[PBEsol] titanium indium nitride (Ti3InN) (Pm-3m): E_form = -0.98 eV/atom
[r²SCAN+rVV10] SrCaZn3 intermetallic (Cmcm): E_form = -0.22 eV/atom
[PBEsol] magnesium chromium iron boride (MgCrFe2B4) (Pmmm): E_form = -0.38 eV/atom
[r2SCAN] platinum telluride (Pt3Te2) (Cmcm): E_form = -0.07 eV/atom
[r²SCAN+rVV10] Cs2AgBiBr6 (Fm-3m): E_form = -1.30 eV/atom
[r2SCAN] CoIr2 intermetallic (Immm): E_form = 0.05 eV/atom
[r2SCAN] Sc3Te3Se (I4132): E_form = -1.54 eV/atom
[r2SCAN] platinum arsenide (PtAs) (P6_3/mmc): E_form = -0.26 eV/atom
[vdW-DF-cx] ZrBi intermetallic (Cmcm): E_form = -0.46 eV/atom
[r²SCAN+U] Ca6VO8 (Fm-3m): E_form = -3.15 eV/atom
[r2SCAN] scandium iridium oxide (Sc6Ir2O) (P2_1/c): E_form = -1.29 eV/atom
[r2SCAN] calcium cadmium oxide (Ca3CdO4) (Pmmn): E_form = -2.65 eV/atom
[HSE06] MgGa2GeN4 (Pmn2_1): E_form = -0.59 eV/atom
[r2SCAN] cuspidine-type Nd4Al2O9: E_form = -3.57 eV/atom
[r2SCAN] Pt2HfIn intermetallic (Fm-3m): E_form = -0.90 eV/atom
[HSE06+D3] Sb2TeS5 (Cmcm): E_form = -0.03 eV/atom
[r2SCAN] Hf6C5N (C2/m): E_form = -1.27 eV/atom
[r²SCAN+rVV10] sodium magnesium tin sulfide (Na2MgSnS4) (C2): E_form = -1.17 eV/atom
[r2SCAN] lead platinum oxide (Pb2PtO6) (Pnnm): E_form = -0.86 eV/atom
[r²SCAN+rVV10] RbRhBi3 intermetallic (P2_1/m): E_form = -0.29 eV/atom
[r2SCAN] KMgH3 (Pm-3m): E_form = -0.36 eV/atom
[r2SCAN] cobalt tin oxide (Co3SnO6) (P2/m): E_form = -1.34 eV/atom
[r²SCAN+rVV10] barium thorium sulfide (Ba2ThS4) (Pbam): E_form = -2.42 eV/atom
[r2SCAN] MgB2O4 (C2/c): E_form = -2.72 eV/atom